fourth transition state in the aqueous cleavage of the Ge-O bond of Ge(OH)2F-OGe(OH)3 (a cluster model of GeO2) by F⁻, 3 further explicit waters, etchant at 1 mol/L, associative path; at this point: Ge-O breaks | B3LYP-D4/C-PCM | Ge-O distance (bond to the leaving group): 2.818 Å | magnitude of the imaginary frequency: 31 cm-1